Simulation summary

1. C16H11ClO (P1): HSE06+D3 computed electronic band gap 3.2 eV
2. Au₂InSn (R3̄m): HSE computed electronic band gap 0.0 eV
3. Ba₅N₂SeS (Cm), on the lattice of Sr5N2SeS: HLE17 computed electronic band gap 1.4 eV
4. LiAgIn₂Sn₂Se₈ (Imm2): HSE computed electronic band gap 0.9 eV
5. Hf₂InTe₄ (P2/m), +3% uniaxial strain along [010], other dimensions held: GGA-PBEsol computed electronic band gap 0.0 eV
6. HfTiV₂Si₄ (Pmmm): rMS-RPBEl computed electronic band gap 0.0 eV
7. NaIBr (Cm): HSE computed electronic band gap 1.7 eV
8. alpha-cristobalite GeO₂, -2% uniaxial strain along [100]: WC computed electronic band gap 3.6 eV; vs experiment: unstrained GeO2 (rutile, P42/mnm): band gap 4.68 eV
9. NbMo₇ (P4/mmm), at 5 GPa: revTPSS computed electronic band gap 0.0 eV
10. Y₆NiGe₂ (P6̄2m), +1% biaxial strain in the (10-10) plane: HSE computed electronic band gap 0.0 eV
11. TiMo₂S₆ (Cm), +2% biaxial strain in the (100) plane: LDA computed electronic band gap 0.0 eV
12. Si₂H₇NS (Cc): r²SCAN+rVV10+SOC computed electronic band gap 3.2 eV